Calculated properties

Ti2VSi6 [C222] / PET-OMat-S (machine-learned potential) / K0 151 GPa
La2Ge2S [R-3m] / PBEsol / K0 76 GPa
Be2CdZnO4 [P3m1] / GAM / K0 124 GPa
CaSn2N2 [R-3m] / rev-vdW-DF2 / K0 44 GPa